Simulation summary

According to r2SCAN+rVV10, AlMe3 adsorbed on bare anatase TiO2(001) (coverage 0.78 per nm², reacted: split into AlCH3 (on O) and 2 × CH3 (on Ti), 2 Al-C bonds opened) (remark: not checked against measurements; the real surface's reconstruction is left out; counts from the monomer, though the vapour can be largely dimers; other products may be lower) has a reactive adsorption energy from the gas (negative if exothermic) of -4.05 eV.

According to RPBE-D3//r2SCAN+rVV10, Si(OEt)4 adsorbed on Si(100)-(2×1), with one F on each dimer atom (coverage 0.85 per nm², reacted: split into SiC6H15O3F (with F from the surface, unbound) and C2H5O (on Si), 1 Si-O bond opened) (remark: not checked against measurements; other products may be lower) has a reactive adsorption energy from the gas (negative if exothermic) of -0.78 eV.

At the RPBE-D3//r2SCAN+rVV10 level, HCl adsorbed on hydroxylated m-ZrO2(001), 7.5 bridging OH nm⁻² (coverage 0.93 per nm², reacted: split into Cl (on Zr) and H (on O), 1 Cl-H bond opened) (remark: not checked against measurements; other products may be lower) shows a reactive adsorption energy from the gas (negative if exothermic) of -1.17 eV.

At the r2SCAN+rVV10 level, ZrCp(NMe2)3 adsorbed on amorphous Al2O3 with 7.2 OH per nm² (coverage 0.45 per nm², reacted: ZrC11H24N3 (with H from the surface, on O)) (remark: not checked against measurements; one small patch, and a learned potential made the glass; the surface is metastable, as it has a lower form; other products may be lower) shows a reactive adsorption energy from the gas (negative if exothermic) of -2.46 eV.

According to HSE06-D3//r2SCAN+rVV10, BCl3 adsorbed on fluorinated rutile SnO2(110) with 4.7 terminal and 4.7 bridging F per nm² (coverage 0.78 per nm², reacted: split into BFCl2 (with F from the surface, unbound) and Cl (on Sn), 1 B-Cl bond opened) (remark: not checked against measurements; depends on the slab's thickness; other products may be lower) has a reactive adsorption energy from the gas (negative if exothermic) of -1.33 eV.

At the ωB97M-V//r2SCAN+rVV10 level, SiH2Cl2 adsorbed on bare GaAs(110) (coverage 0.74 per nm², reacted: split into SiH2Cl (on As) and Cl (on Ga), 1 Si-Cl bond opened) (remark: the same calculation in r2SCAN+rVV10 missed its lab check; other products may be lower) shows a reactive adsorption energy from the gas (negative if exothermic) of -1.20 eV.

According to HSE06-D3//r2SCAN+rVV10, In(NMe2)3 adsorbed on hydroxylated β-Ga2O3(010), with 5.8 terminal OH and 5.8 bridging OH per nm² (coverage 0.73 per nm², reacted: InC6H20N3 (with H2 from the surface, on O)) (remark: not checked against measurements; counts from the monomer, though the vapour can be largely dimers; other products may be lower) has a reactive adsorption energy from the gas (negative if exothermic) of -3.53 eV.

At the rev-vdW-DF2 level, the SiH3Cl adsorption complex on clean Cu(111) (coverage 1.14 per nm², reacted: split into SiH2Cl (on Cu) and H (on Cu), 1 Si-H bond opened) (remark: the same calculation in r2SCAN+rVV10 missed its lab check; other products may be lower) shows a reactive adsorption energy from the gas (negative if exothermic) of -0.83 eV.

At the ωB97M-V//r2SCAN+rVV10 level, SiF4 adsorbed on α-cristobalite SiO2(101) with 2.4 × 10¹⁴ OSiMe3 and 2.4 × 10¹⁴ OH per cm² (coverage 0.61 per nm², reacted: split into SiCH3F3 (with CH3 from the surface, unbound) and F (on Si), 1 Si-F bond opened) (remark: not checked against measurements; one of several forms of this termination; other products may be lower) shows a reactive adsorption energy from the gas (negative if exothermic) of -0.93 eV.

According to HSE06-D3//r2SCAN+rVV10, SiBr4 adsorbed on amorphous HfO2 with 6.7 OH per nm² (coverage 0.84 per nm², reacted: split into SiBr3 (on O) and Br (on Hf), 1 Br-Si bond opened) (remark: not checked against measurements; one small patch, and a learned potential made the glass; other products may be lower) has a reactive adsorption energy from the gas (negative if exothermic) of -2.56 eV.

At the HSE06-D3//r2SCAN+rVV10 level, HBr on the unpassivated (111) face of bixbyite-phase In2O3 (coverage 0.56 per nm², reacted: split into Br (on In) and H (on O), 1 Br-H bond opened) (remark: not checked against measurements; other products may be lower) shows a reactive adsorption energy from the gas (negative if exothermic) of -3.10 eV.

According to rev-vdW-DF2, SiHMe3 adsorbed on bare RuAl(110) (coverage 1.00 per nm², reacted: split into SiC2H6 (on Ru), H (on Ru) and CH3 (on Ru), 1 Si-H and 1 Si-C bonds opened) (remark: the same calculation in r2SCAN+rVV10 missed its lab check; other products may be lower) has a reactive adsorption energy from the gas (negative if exothermic) of -2.22 eV.

According to rev-vdW-DF2, trimethylaluminum (TMA) adsorbed on clean Pt(111) (coverage 0.94 per nm², reacted: split into AlCH3 (on Pt) and 2 × CH3 (on Pt), 2 Al-C bonds opened) (remark: the same calculation in r2SCAN+rVV10 missed its lab check; counts from the monomer, though the vapour can be largely dimers; other products may be lower) has a reactive adsorption energy from the gas (negative if exothermic) of -3.43 eV.

According to r2SCAN+rVV10, the C2H4 adsorption complex on clean Mo(110) (coverage 0.89 per nm², reacted: split into C2H2 (on Mo) and 2 × H (on Mo), 2 C-H bonds opened) (remark: this method missed its lab check; other products may be lower) has a reactive adsorption energy from the gas (negative if exothermic) of -3.36 eV.

At the RPBE-D3//r2SCAN+rVV10 level, the HCl/InP(110) adsorption system with a bare substrate (coverage 0.68 per nm², reacted: split into Cl (on In) and H (on P), 1 Cl-H bond opened) (remark: the same calculation in r2SCAN+rVV10 missed its lab check; other products may be lower) shows a reactive adsorption energy from the gas (negative if exothermic) of -1.20 eV.

At the HSE06-D3//r2SCAN+rVV10 level, trisilylamine adsorbed on bare MgO(100) (coverage 0.71 per nm², reacted: 2 of its Si on 1 O, its N on 1 Mg, 3 of its H on 1 Mg, rearranged, and in the adsorbate 1 Si-H bond opened and 1 Si-H bond formed) (remark: not checked against measurements; other products may be lower) shows a reactive adsorption energy from the gas (negative if exothermic) of -2.14 eV.

According to HSE06-D3//r2SCAN+rVV10, acetylacetone (enol) adsorbed on hydroxylated hexagonal La2O3(0001), with 10.0 OH per nm² (coverage 0.83 per nm², reacted: split into C5H7O2 (on La) and H (on O), 1 O-H bond opened) (remark: not checked against measurements; one of several forms of this termination; the surface is metastable, as it has a lower form; other products may be lower) has a reactive adsorption energy from the gas (negative if exothermic) of -1.71 eV.

According to rev-vdW-DF2, AlMe2Cl adsorbed on bare WC(0001), ending in W (coverage 1.14 per nm², reacted: split into AlC2H6 (on W) and Cl (on W), 1 Al-Cl bond opened) (remark: the same calculation in r2SCAN+rVV10 missed its lab check; counts from the monomer, though the vapour can be largely dimers; other products may be lower) has a reactive adsorption energy from the gas (negative if exothermic) of -2.65 eV.

According to r2SCAN+rVV10, ZnEt2 adsorbed on bare Co(0001) (coverage 0.68 per nm², reacted: split into ZnC2H5 (on Co) and C2H5 (on Co), 1 Zn-C bond opened) (remark: this method missed its lab check; other products may be lower) has a reactive adsorption energy from the gas (negative if exothermic) of -2.32 eV.

At the vdW-DF2 level, PCl3 adsorbed on Ir(111)-(2×2)-O with 0.25 ML O in fcc hollows (coverage 0.98 per nm², reacted: split into PCl2 (on Ir and O) and Cl (on Ir), 1 P-Cl bond opened) (remark: not checked against measurements; other products may be lower) shows a reactive adsorption energy from the gas (negative if exothermic) of -2.01 eV.

According to rev-vdW-DF2//r2SCAN+rVV10, HCl on AlN(10-10) with every top Al capped by one NH2 and every top N capped by one H (coverage 1.08 per nm², reacted: split into Cl (unbound) and H (on N), 1 Cl-H bond opened) (remark: not checked against measurements; other products may be lower) has a reactive adsorption energy from the gas (negative if exothermic) of -1.42 eV.

According to r2SCAN+rVV10, O3 on an isolated monolayer of MoS2 (coverage 0.72 per nm², reacted: split into O (on S) and O2 (unbound), 1 O-O bond opened) (remark: not checked against measurements; other products may be lower) has a reactive adsorption energy from the gas (negative if exothermic) of -2.50 eV.

At the r2SCAN+rVV10 level, CF adsorbed on β-Si3N4(0001) with 6.0 NH2 and 6.0 NH per nm² (coverage 0.67 per nm², reacted: CH2NF (with NH2 from the surface, on Si)) (remark: not checked against measurements; other products may be lower) shows a reactive adsorption energy from the gas (negative if exothermic) of -2.57 eV.

According to ωB97M-V//r2SCAN+rVV10, SF4 adsorbed on Si0.5Ge0.5(100)-(2×1), with one H on each dimer atom (coverage 0.82 per nm², reacted: split into SF3 (on Ge) and F (on Si), 1 S-F bond opened) (remark: not checked against measurements; one random arrangement of the alloy; other products may be lower) has a reactive adsorption energy from the gas (negative if exothermic) of -1.87 eV.